{"formula": "Ba3PdZn2", "sg": "Pnma", "xc": "r2SCAN meta-GGA", "ΔEf [eV/atom]": -0.33}
{"formula": "(310) spinel MgSc2Te4 surface", "xc": "r²SCAN+rVV10", "surface formation energy [J m-2]": 0.61}
{"formula": "AgCuMgSnTe4", "sg": "I-4", "xc": "r²SCAN+rVV10", "ρ [g/cc]": 5.49, "decomposition energy ΔEd (compound minus competing phases) [meV atom⁻¹]": 34, "atomization energy per atom [eV/atom]": 3.17}
{"formula": "n = 2 Ruddlesden–Popper O7Sr3Ti2", "xc": "a search for hops corrected in HSE06 (with a learned potential, which alone relaxed some or all structures)", "lowest barrier to long-range interstitial Cu migration with the HSE06 hybrid functional [eV]": 0.207}